Simulation summary

Compound  Symmetry  Theory  Density of electronic states g(E) within roughly 0.4 eV on either side of the Fermi level [states/eV per atom]
intermetallic Ti4Ru3Cu  Pmmm, #47  r2SCAN+SOC  0.581